Simulation summary

formula	symmetry	case	method	nearest-neighbour distance dNN of Cr (neighbour: Al), charge +2 [Å]	nearest-neighbour distance dNN of Cr (neighbour: Al), charge +1 [Å]
Al2SbAs	P-4m2, no. 115	Cr interstitial (Cr_{i}), an ordered alloy	DD-RSH-CAM	2.79	2.74